{"compound": "CTiO4", "space_group": "No. 216", "method": "MACE-MPA-0 (machine-learned potential)", "ΔEf [eV per atom]": -2.08}
{"compound": "TiWAl2", "space_group": "No. 47", "method": "r2SCAN meta-GGA", "electronic DOS in a window of about ±0.2 eV centered on the Fermi energy [states/eV per atom]": 0.462, "average band velocity magnitude at EF [10⁵ m/s]": 4.571}